According to r²SCAN, In substituting for Ti at the I2 intrinsic stacking fault on (0001) in Ti in #194 has a nearest-neighbor distance of In on the site nearest the fault plane of 2.947 angstrom, a distance between In and its closest neighboring atom, far from the fault of 2.921 angstrom and a relaxation volume far from the fault of 3.7 Å^3. At the RPBE level, Si_ad on Si-terminated HfSi(110) (FeB type) (terminating atoms displaced, lowest energy found at the periodicity of the truncated bulk) (remark: not checked against measurements; uses lower magnetic states in which it wasn't relaxed) shows an E$_f$^eff at 300 °C (relative to stoichiometric bulk) of 0.25 eV. According to rev-vdW-DF2 on r2SCAN+rVV10 geometries, one He atom in amorphous SiO2 with one OH group to six Si (modelled as Si36O75H6) (at one cell's bottleneck, in a ring of 7 Si and 7 O atoms, centred 2.19 Å from the nearest atom of the undisturbed glass, closest contact He to O 2.42 Å) (remark: not checked against measurements; the glass is a bond-switching model) has a permeation barrier (highest point on the lowest-barrier path through the glass, relative to the free gas) of 0.19 eV and a migration energy E$_m$ (deepest site to the peak of the lowest-barrier path across the glass) of 0.25 eV. At the rev-vdW-DF2 level, the reaction CCO* → C2* + O* on Rh(211) (remark: this method missed its lab check) shows an activation energy (E$_a$) relative to the adsorbed reactant state of 1.83 eV.